Computed values

Crystal & System & Theory & Remark & Total electron-impact ionization cross section Q_ion(12 eV) [Å²] & Total electron-impact ionization cross section Q_ion(15 eV) [Å²] & Total electron-impact ionization cross section Q_ion(20 eV) [Å²] & Total electron-impact ionization cross section Q_ion(30 eV) [Å²] & Total electron-impact ionization cross section Q_ion(50 eV) [Å²] & Total electron-impact ionization cross section Q_ion(70 eV) [Å²] \\
\hline
gaseous WF3Cl3 & name: trichlorotrifluorotungsten & binary-encounter-Bethe (BEB) theory on Hartree-Fock orbitals with an ωB97M-V threshold & not checked against measurements; Hartree-Fock's electronic state may differ from DFT's & 0.0173 & 0.661 & 3.15 & 7.82 & 12.4 & 13.8 \\